We ran DFT-LDA on MoCrAs₂P₂ (Cm) (remark: doubtful: it includes the strain energy of another functional's geometry) and found that its ΔE_mix vs. Cm MoCrAs₄ and Cm MoCrP₄ is 15.13 meV atom⁻¹.